First-principles data

At the PBEsol on r2SCAN+rVV10 geometries level, an unsupported (110) slab of rutile TiO2 (space group P42/mnm) containing 6 cation layers (1 Si_Ti in a bare 2×1 cell of 38 Å², dopants in the first cation layer) (remark: the same calculation in r2SCAN+rVV10 missed its lab check) shows a dopant segregation energy referenced to the film's central layers (negative when segregation is favoured) of -0.042 eV per Si.